Computed values

We ran r²SCAN on HSE06 geometries on carbon in an interstitial position in beta-Si3N4 (charge 0, spin 1, about Cs symmetry, nucleus: N with 1 C at 1.40 Å, part of the defect and with the most spin) and found that its ¹⁴N nuclear quadrupole coupling constant is -1.62 MHz and its net spin within the atom's Voronoi cell is 1.482 electrons.

When Sb on N's site in wurtzite GaN in P63mc (charge +2, spin 1, about C1 symmetry, nucleus: N with 4 Ga at 1.91 to 1.98 Å, 3.17 Å from the atom with the most spin) is calculated with r²SCAN on HSE06 geometries (remark: the ground state is unsure), the ¹⁴N nuclear quadrupole coupling constant is 0.71 MHz and the net spin within the atom's Voronoi cell is 0.096 electrons.

When arsenic substituting for aluminum in AlN (charge +1, spin 1/2, about Cs symmetry, nucleus: N with 3 Al at 1.90 to 1.94 Å and 1 As at 1.94 Å, 3.32 Å from the atom with the most spin, mean of 2 alike) is calculated with r²SCAN on HSE06 geometries (remark: this charge is never the stable one), the ¹⁴N nuclear quadrupole coupling constant is 2.45 MHz and the net spin within the atom's Voronoi cell is 0.157 electrons.

When a pair made of an oxygen antisite on the nitrogen site and a nitrogen vacancy in sinoite (Si2N2O) (charge -1, spin 1/2, about C1 symmetry, nucleus: N with 3 Si at 1.71 to 1.80 Å, 3.77 Å from the atom with the most spin) is calculated with r²SCAN on HSE06 geometries, the ¹⁴N nuclear quadrupole coupling constant is -2.22 MHz and the net spin within the atom's Voronoi cell is 0.054 electrons.

We ran r²SCAN on HSE06 geometries on a pair made of nitrogen substituting for oxygen and an oxygen vacancy in HfSiO4 in No. 141 (charge 0, spin 1/2, about Cs symmetry, nucleus: N with 1 Si at 1.63 Å and 2 Hf at 2.11 Å, part of the defect, 1.63 Å from the atom with the most spin) (remark: this charge is never the stable one) and found that its ¹⁴N nuclear quadrupole coupling constant is 1.17 MHz and its net spin within the atom's Voronoi cell is 0.116 electrons.

We ran HSE on nitrogen in an interstitial position in Si (charge 0, spin 1/2, about Cs symmetry, nucleus: N with 3 Si at 1.73 to 1.78 Å, part of the defect, 1.73 Å from the atom with the most spin) and found that its ¹⁴N nuclear quadrupole coupling constant is -2.50 MHz, its EFG asymmetry parameter η is 0.75, its net spin within the atom's Voronoi cell is 0.022 electrons, its s-projected spin magnetization within the atom's PAW sphere is 0.002 electrons and its PAW-sphere p spin population of the atom is 0.010 electrons.

When a boron vacancy in h-BN in No. 194 (at the measured lattice, charge -1, spin 1, about D3h symmetry, nucleus: N with 2 B at 1.40 Å, with the most spin, mean of 3 alike) is calculated with r²SCAN on HSE06 geometries, the ¹⁴N nuclear quadrupole coupling constant is 2.02 MHz and the net spin within the atom's Voronoi cell is 0.587 electrons.

We ran r²SCAN on HSE06 geometries on N on O's site next to N on O's site in wurtzite ZnO in P63mc (charge -1, spin 1/2, about Cs symmetry, nucleus: N with 4 Zn at 1.93 to 1.96 Å, part of the defect and with the most spin, mean of 2 alike) and found that its ¹⁴N nuclear quadrupole coupling constant is 2.75 MHz and its net spin within the atom's Voronoi cell is 0.358 electrons.